DFT results

## tetragonal P42/nmc Hf<sub>0.5</sub>Zr<sub>0.5</sub>O<sub>2</sub>, film constrained in plane to the (001) net of the polar phase, biaxially strained by 0%, own lowest-energy orientation, alloy modeled by one Hf<sub>16</sub>Zr<sub>16</sub>O<sub>64</sub> SQS
r2SCAN+rVV10 results
Born effective charge Z* of Hf (average): 5.31 e
Born effective charge Z* of Zr (average): 5.38 e
Born effective charge Z* of O (average): -2.67 e

## m-HfO<sub>2</sub> (P21/c), pinned to the (111) surface mesh of the polar phase at -2% biaxial strain, own lowest-energy film orientation
r2SCAN+rVV10 results
remark: the monoclinic phase is strongly distorted
Born effective charge Z* of Hf (average): 5.17 e
Born effective charge Z* of O (average): -2.58 e